Computed values

Compound  Symmetry  Case  Functional  Result
CdHgSTe  P3m1  (11-20) surface, 4.4 Å film  HSE06  electron affinity 3.4 eV
GeSiCSn  P3m1  (11-20) slab, 5.6 Å thick  r2SCAN  work function φ 5.1 eV